Simulation summary

| Crystal | Symmetry | System | Theory | Remark | Result |
|---|---|---|---|---|---|
| tetragonal BeCd2HgTe4 | I-42m | - | MACE-MPA-0 (machine-learned potential) | - | single-crystal elastic constant C44 21.79 GPa; maximum zone-centre vibrational frequency of the computational cell 424.8 cm⁻¹; mixing energy relative to BeCd3Te4 and BeHg3Te4 in the I-42m structure -0.193 meV/atom; ν_H 0.329; polycrystalline P-wave velocity 3.138 km s⁻¹; S-wave velocity of the polycrystalline material 1.585 km s⁻¹ |
| rhombohedral KMg2Cd2As3 | R-3m | (11-20) surface, film thickness 4.4 Å | PBEsol | - | surface energy per unit area 0.49 J/m^2 |
| monoclinic AgAl4 | C2/m | - | r²SCAN+rVV10+SOC | - | DOS within ~0.4 eV of E_F 0.336 states/eV per atom |
| monoclinic Cd3ZnS3Te | Cm | (010) surface, film thickness 4.1 Å | PBEsol | - | E_vac − E_VBM 5.96 eV |
| monoclinic LaBrI2 | P21/m | V_I^{×} center (site 2 of 2), simulation box of 32 atoms | r²SCAN | - | mean radial displacement of the defect's first coordination shell (positive outward) -0.053 Å; max. displacement of host atoms 0.232 Å |
| monoclinic Ga3Al4BN8 | Cm | V_N^{×} center (site 2 of 6), pure-element reservoirs, 48-atom supercell | r²SCAN | doubtful: the cell isn't fully relaxed | formation energy E_f 4.33 eV |
| triclinic HfW3C4 | P-1 | Zr_W center (site 2 of 2), substitution level 1/12 | rev-vdW-DF2 | doubtful: the cells may differ in a second way, such as a distortion that only some of them made, so their differences needn't come from the stated change | DOS within ~0.4 eV of E_F 0.294 states/eV per atom |
| ZrNi5As | P4/mmm | neutral Ni-on-Zr antisite, 28-atom cell, from the pure elements | r²SCAN | - | formation energy E_f 2.07 eV |
| tetragonal Hf2TaNi | P4/mmm | (110) surface, film thickness 6.6 Å | HSE06 | - | DOS within ~0.2 eV of E_F 0.647 states/eV per atom |
| trigonal Pd2AuCuSn4 | P-3m1 | (11-20) surface, film thickness 10.3 Å | r²SCAN | - | surface energy per unit area 0.93 J/m^2 |
| ZnIn2Se4 | - | Cu_Zn center in a sheet, substitution level 1/4 | PET-OMat-S (machine-learned potential) | - | ΔE_sub 1.41 eV |
| rhombohedral TaMo6 | R-3 | (11-20) surface, film thickness 5.9 Å | r²SCAN | - | DOS within ~0.2 eV of E_F 1.122 states/eV per atom |